Computed values

Compound  Space group  System  Theory  Remark  Formation energy relative to that of off-center Cl on Ti's site, at the 4d Ti site [eV]
Ti5Si3 (pentatitanium trisilicide)  P6_3/mcm, hexagonal  Cl on Si's site near Si on Ti's site, single substitution at one Ti site, Wyckoff 4d  PBEsol  not checked against measurements; probably only metastable against splitting into two defects  -1.02